Simulation summary

1. amorphous phase of InGaZnO4 (270 K/ps quench), Zn atom (neighbours O at 1.95, 2.01, 2.04 and 2.47 Å; H at 1.70 Å; nearest metal Zn at 3.01 Å; 1.7 Å from the defect) at an O vacancy holding one H (charge +1; as H on metal; the missing O was bonded to 2 In and 2 Zn; nearest metals Zn at 1.7 Å, Zn at 2.0 Å, In at 2.1 Å, In at 3.0 Å and In at 3.5 Å): r2SCAN (remark: not checked against measurements; a learned potential made the glass; without the cell's charged background, about 0.2 eV higher per unit of positive charge; with the core hole its sign may differ) initial-state Zn 1s binding energy relative to the average for zinc in the defect-free film 0.81 eV, initial-state Zn 1s core-level binding energy shift relative to the same atom in the defect-free structure 0.80 eV